With PBEsol ΔSCF on r2SCAN+rVV10 geometries, we obtain for a surface Ru atom (bonded to 9 Ru, and to S of the adsorbate; level with the adsorbate-free surface's top heavy atom) beside reacted H2S (split into S (on Ru) and 2 × H (on Ru)) on bare Ru(0001) (coverage 0.99 per nm²) (remark: other products may be lower) an E_B(Ru 3d5/2) (E_F = 0, calibrated to one experimental line) of 279.76 eV and a ΔE_B(Ru 3d5/2) relative to the substrate line of -0.23 eV.